| compound | symmetry | system | functional | remark | calculated band gap [eV] |
|---|---|---|---|---|---|
| Cd<sub>2</sub>O<sub>6</sub>SbY | R3 | - | LDA | - | 1.81 |
| BiCsLi<sub>4</sub>RbSb | Pmm2 | at 4 GPa | GW (G₀W₀@HSE06) | - | 1.94 |
| GeMg<sub>4</sub>Se<sub>5</sub> | I4/m | - | vdW-DF2 | doubtful: the cell's symmetry or starting geometry may have kept it from a lower structure | 1.31 |
| L12 Pt3Sn | Pm-3m | +1% biaxial strain in the (111) plane | PBEsol | - | 0.00 |
| MgS | P4<sub>2</sub>/mnm | - | DD-r2SCANH | - | 5.56 |
| MgLaPd2Si | I-4m2 | on the lattice of MgLaPd2Ga | HSE06 | - | 0.00 |
| N<sub>2</sub>O<sub>3</sub>Ti<sub>3</sub> | Cmcm | - | HSE06 | - | 2.77 |
| CuAu-I AlAs<sub>2</sub>Ga | - | -1.5% biaxial strain in the (100) plane | PBEsol | - | 0.87 |